First-principles data

- rock-salt GaN [Fm-3m]: GW (G0W0@PBE) theoretical bandgap energy 1.37 eV [experiment: GaN (P63mc): band gap = 3.4 eV (bulk)]
- NiTi [P-6m2, hexagonal]: revPBE theoretical bandgap energy 0.00 eV [experiment: NiTi (phase not stated): band gap = 0 eV (metallic, no gap)]
- ClInO, two-dimensional structure: DFT (r2SCAN) theoretical bandgap energy 3.36 eV
- GeN2Sn [Ima2, orthorhombic], -2.25% biaxial strain parallel to (001), zero out-of-plane strain: PBE0@PBE theoretical bandgap energy 1.64 eV
- Cr2O7Rb2 [C2/c, monoclinic], uniaxial strain ε = -1.5% along [010]: DFT (LDA) theoretical bandgap energy 2.66 eV
- HfO6Pb2Zr [Pmm2, orthorhombic]: HSE06@PBE theoretical bandgap energy 3.25 eV
- HfN2OSi [Cm, monoclinic]: hybrid DFT (HSE06) theoretical bandgap energy 4.44 eV
- MoSi4Ti [P2/c, monoclinic]: DFT (PBE) theoretical bandgap energy 0.00 eV
- GeN4Si2 [Pm, monoclinic], -2.4% biaxial strain parallel to (100), zero out-of-plane strain: GFN1-xTB (tight binding) theoretical bandgap energy 4.36 eV
- MgMn2Se4 [Fd-3m]: DFT (PBEsol) theoretical bandgap energy 0.00 eV
- F4PbSn [C222_1, orthorhombic], +2% biaxial strain parallel to (010), zero out-of-plane strain: HSE06@PBE theoretical bandgap energy 4.22 eV [experiment: unstrained F4PbSn (fluorite, Fm-3m): band gap = 3.5 eV (quenched to room temperature)]
- Ga4S2SeTe [P3m1, trigonal], (0001) plane strained biaxially by +1.6%: PBEsol+D3(BJ) theoretical bandgap energy 0.20 eV